r²SCAN+rVV10 predicts that a stack of two identically oriented GaSe monolayers with a lateral offset midway between those of AbbA BccB and AbbA CaaC (under a vertical pressure of 1 GPa, sites lettered from the bottom, anions in capitals) (remark: not checked against measurements) has a stacking energy (enthalpy) relative to AbbA BccB of 22.28 meV per unit cell and a vertical distance between the nearest atomic planes of adjacent layers of 3.236 Å.